{"formula": "hydroxylated α-cristobalite SiO₂(101) (single silanols, 4.9 OH/nm²)", "case": "band of the C-C stretch of CH3 bonded to C (mixed with the rock of CH3 bonded to C; antisymmetric N-C stretch of CH2 bonded to C and N; the 3rd highest in wavenumber of 3 such; one mode per cell) at the reacting site after the step O-H* + SiMe3(NEt2) → O-SiMe2(NEt2)* + CH4, 1.6 nm² cell", "xc": "PBEsol", "remark": "such values missed their lab check in r2SCAN+rVV10; the product may have lower forms", "harmonic vibrational frequency [1/cm]": 893}
{"formula": "zinc blende AlAs", "case": "hydrogen–carbon complex (Hᵢ–C(As)), charge 0, C3v symmetry, local vibrational mode: the 2nd highest of 9, 2-fold degenerate", "xc": "RPBE at r2SCAN's lattice", "harmonic frequency calculated in the 64-atom host supercell with one k-point [1/cm]": 692}
{"formula": "zinc blende InP", "sg": "F4̄3m, no. 216", "case": "silicon–magnesium complex (Si(In)–Mg(In)), charge 0, Cs symmetry, local vibrational mode: the 9th highest of 12 found about its light atoms, in a phonon gap", "xc": "r2SCAN", "remark": "its lab check passed, but had no case like this; further local modes may be missing", "harmonic frequency [1/cm]": 212, "wavenumber ν̃ in the harmonic approximation (Si-30 replacing Si-28 on the defect's Si site) [1/cm]": 210, "harmonic wavenumber ν̃ of the ²⁶Mg-labelled defect (²⁶Mg replacing ²⁴Mg) [1/cm]": 211}
{"formula": "hydroxylated m-HfO₂(1̄11) surface (OH coverage: 2.3 nm⁻² terminal, 2.3 nm⁻² bridging)", "case": "band of the Hf-F stretch of F bonded to Hf and W (mixed with the antisymmetric W-F stretch of F bonded to Hf and W; skeletal bend at W bonded to five F and two O; the lower in wavenumber of 2 such; one mode per cell) at the reacting site after the step O-H* + WF6 → O-WF5* + HF, 1.3 nm² cell", "xc": "PBEsol", "remark": "such values missed their lab check in r2SCAN+rVV10; other bonds also changed, which the equation doesn't show; the product may have lower forms", "harmonic vibrational frequency [1/cm]": 439}
{"formula": "clean Mo(110) surface", "case": "band of the antisymmetric Si-C stretch of CH3 bonded to Mo and Si (one mode per cell) at the reacting site after the step SiHMe3 → SiMe3* + H*, 1.1 nm² cell", "xc": "rev-vdW-DF2", "remark": "such values missed their lab check in r2SCAN+rVV10; the product may have lower forms", "harmonic vibrational frequency [1/cm]": 627}
{"formula": "Si(100)-(2×1), with one H on each dimer atom", "case": "band of the rock of CH2 bonded to two C (mixed with the rock of CH3 bonded to C; one mode per cell) at the reacting site after the step Si-H* + Ru(EtCp)(dmpd) → Si-Ru(EtCp)* + Hdmpd (dmpd = 2,4-dimethylpentadienyl), 1.2 nm² cell", "xc": "PBEsol", "remark": "the product may have lower forms", "harmonic vibrational frequency [1/cm]": 751}
{"formula": "bare Ir(111)", "case": "band of the antisymmetric deformation of CH3 bonded to N (mixed with the umbrella of CH3 bonded to N; the lower in wavenumber of 2 such; one mode per cell) at the reacting site after the step Ti(NMe2)4 → Ti(NMe2)3* + NMe2*, 1.0 nm² cell", "xc": "r2SCAN+rVV10", "remark": "such values missed their lab check in r2SCAN+rVV10; the product may have lower forms", "harmonic vibrational frequency [1/cm]": 1387, "harmonic wavenumber after deuteration (H → D) [1/cm]": 999}
{"formula": "clean Ru(0001) surface", "case": "band of the bend of CH bonded to two C and Ru (mixed with the skeletal bend at Ru bonded to 10 C; skeletal bend at CH bonded to two C and two Ru; the 6th highest in wavenumber of 6 such; one mode per cell) at the reacting site after the step RuCp2 → C10H9Ru* + H* (RuCp2 dissociates at a C-H bond of a ring), 1.0 nm² cell", "xc": "rev-vdW-DF2", "remark": "such values missed their lab check in r2SCAN+rVV10; the product may have lower forms", "harmonic vibrational frequency [1/cm]": 777}
{"formula": "clean Ge(100)-p(2×2) with buckled dimers", "case": "band of the skeletal bend at N bonded to two C, Ge and Hf (mixed with the Ge-N stretch of N bonded to two C, Ge and Hf; skeletal bend at Hf bonded to two Ge and three N; one mode per cell) at the reacting site after the step Hf(NMe2)4 → Hf(NMe2)3* + NMe2*, 1.3 nm² cell", "xc": "rev-vdW-DF2", "remark": "the product may have lower forms", "harmonic vibrational frequency [1/cm]": 433}
{"formula": "hydroxylated α-Al₂O₃(0001) (15.3 bridging OH/nm²)", "case": "band of the bend of OH bonded to two Al (the higher in wavenumber of 2 such; 2 modes per cell) at the reacting site after the step O-H* + HfBr4 → O-HfBr3* + HBr, 1.4 nm² cell", "xc": "PBEsol", "remark": "such values missed their lab check in r2SCAN+rVV10; the product may have lower forms", "intensity-weighted average harmonic wavenumber [1/cm]": 922}
{"formula": "amorphous InGaZnO₄ slab bearing 6.9 OH per square nanometer of surface", "case": "band of the bend of OH bonded to Sn (one mode per cell) at the reacting site after the step O-SnMe3* + H2O → O-SnMe2(OH)* + CH4 (earlier: SnMe4 binds at O-H and loses Me as CH4), 1.2 nm² cell", "xc": "PBEsol", "remark": "such values missed their lab check in r2SCAN+rVV10; one small patch, and a learned potential made the glass; another conformer than in r2SCAN+rVV10; the product may have lower forms", "harmonic vibrational frequency [1/cm]": 1170}
{"formula": "cubic Y₂O₃", "case": "hafnium–aluminum complex (Hf(Y)–Al(Y)), charge 0, C1 symmetry, local vibrational mode: the 2nd highest of 2 found about its light atoms, mainly a stretch of O-Al", "xc": "PBEsol at r2SCAN's lattice", "remark": "its lab check passed, but had no case like this", "harmonic frequency [1/cm]": 635}
{"formula": "(0001) face of beta-Si₃N₄ carrying 6.0 NH₂ sites and 6.0 NH sites per nm²", "case": "band of the antisymmetric C-H stretch of CH3 bonded to C (2 modes per cell) at the reacting site after the step N-Hf(NH2)(NEtMe)2* + NH3 → N-Hf(NH2)2(NEtMe)* + HNEtMe (earlier: Hf(NEtMe)4 binds at N-H and loses NEtMe as HNEtMe, then NH3 replaces the grafted group's NEtMe with NH2, releasing HNEtMe), 1.5 nm² cell", "xc": "r2SCAN+rVV10", "remark": "such values missed their lab check in r2SCAN+rVV10; the product may have lower forms", "intensity-weighted average harmonic wavenumber [1/cm]": 3090, "anharmonic frequency (Morse estimate) [1/cm]": 2963, "harmonic wavenumber after deuteration (H → D) [1/cm]": 2288}
{"formula": "4H-SiC", "case": "nitrogen–nitrogen complex (Nᵢ–N(C)), 4H polytype, charge +1, Cs symmetry, local vibrational mode: the 3rd highest of 5, mostly of atoms other than the defect's N and N", "xc": "HSE06 at r2SCAN's lattice", "harmonic frequency [1/cm]": 1037}
{"formula": "zinc blende GaAs", "sg": "F4̄3m, no. 216", "case": "oxygen–gallium complex (O(As)–Ga(As)), charge -1, Cs symmetry, local vibrational mode: the 2nd highest of 2 found about its light atoms", "xc": "HSE06 at r2SCAN's lattice", "harmonic frequency calculated in the 64-atom host supercell with one k-point [1/cm]": 386}
{"formula": "bare (101̄0) facet of AlN", "case": "band of the C-H stretch of CH3 bonded to N (the 6th highest in wavenumber of 6 such; one mode per cell) at the reacting site after the step Hf(NMe2)4 → Hf(NMe2)3* + NMe2*, 0.9 nm² cell", "xc": "r2SCAN+rVV10", "remark": "the product may have lower forms", "harmonic vibrational frequency [1/cm]": 2538, "anharmonic frequency (Morse estimate) [1/cm]": 2401, "harmonic wavenumber after deuteration (H → D) [1/cm]": 1846}